First-principles data

Task: estimate the HSE06 result for an H-occupied O vacancy in amorphous In-Ga oxide with In:Ga = 1:2 (average of 6 sites, each surrounded by 1 In + 2 Ga) (remark: a learned potential made the glass; not checked against measurements).
Answer: insertion energy per H into the vacancy from H2 gas, empty charge state +2, filled charge state +1, EF = CBM (negative means favourable) -0.24 eV

Q: What does DD-PBE0 give for an H-occupied O vacancy in amorphous In-Ti oxide with In:Ti = 5:1 (site average) (remark: a learned potential made the glass; not checked against measurements)?
A: The insertion energy per H into the vacancy from H2 gas, empty charge state 0, filled charge state +1, EF = CBM (negative means favourable) is -0.14 eV and the insertion energy per H into the vacancy from H2 gas, empty charge state +2, filled charge state +1, EF = CBM (negative means favourable) is -0.62 eV.